Computed values

## Cu2GeTe2Se in Imm2
r2SCAN+rVV10, harmonic results
1D u_rms(Ge) at 298 K (r2SCAN+rVV10): 0.106 Å